Computed values

Formula  System  Theory  Remark  Result
low-density a-InGaZnO₄ (ρ = 5.53 g/cm³)  O atom (bonded to 2 In and 1 Zn; 3.04 Å from the defect) at an O vacancy (charge +2; the missing O was bonded to 3 In and 1 Zn; nearest metals In at 2.2 Å, In at 2.4 Å, In at 2.8 Å, In at 3.3 Å and Zn at 3.5 Å)  HSE06 on r2SCAN geometries  such values missed their lab check; a learned potential made the glass; includes a lasting rearrangement of the glass  ¹⁷O QCC (C_Q) 4.86 MHz
amorphous phase of In-Ga-Zn-O with 2:1:1 cation stoichiometry  O atom (bonded to 4 In; 3.39 Å from the defect) at interstitial H (charge +1; as a hydroxyl; nearest metals In at 2.5 Å, Ga at 2.7 Å, In at 2.7 Å, In at 2.8 Å and In at 3.1 Å)  DFT-r2SCAN  such values missed their lab check; a learned potential made the glass  ¹⁷O QCC (C_Q) 3.18 MHz; η (EFG) 0.10